## Sc8Ir2Cu3AuIn2 (Pm)
vdW-DF2 results
remark: doubtful: it includes the strain energy of another functional's geometry
mixing energy relative to Sc$_{4}$IrCu$_{2}$In and Sc$_{4}$IrAu$_{2}$In in the R$\bar{3}$m structure: 2.109 meV/atom

## AuCuInIrSc$_{4}$ (P2/m)
vdW-DF2 results
remark: doubtful: it includes the strain energy of another functional's geometry
mixing energy relative to Sc$_{4}$IrCu$_{2}$In and Sc$_{4}$IrAu$_{2}$In in the R$\bar{3}$m structure: 2.779 meV/atom